Computed values

Crystal	Symmetry	System	Functional	Remark	Gallium-69 contact hyperfine constant [MHz]	b(⁶⁹Ga) (axial hf term, A∥ = a + 2b) [MHz]
wurtzite GaN	-	Mn replacing Ga, charge -1, spin 5/2, about C3v symmetry, nucleus: Ga with 4 N at 1.91 to 1.96 Å, 3.18 Å from the atom with the most spin, mean of 3 alike	PBEsol on HSE06 geometries	the isotropic part lacks core polarization	11.5	0.63
β-Ga₂O₃	C2/m, #12	complex formed by N replacing O and a vacancy on the Ga sublattice, charge +3, spin 1/2, on the Ga site with 4 O at a mean 1.84 Å and the O site with 3 Ga at a mean 1.91 Å, about Cs symmetry, nucleus: Ga with 5 O at 1.89 to 2.04 Å, 3.22 Å from the atom with the most spin	r²SCAN on HSE06 geometries	the isotropic part lacks core polarization; in a test radical the isotropic part was over 25% off the all-electron value	12.1	1.61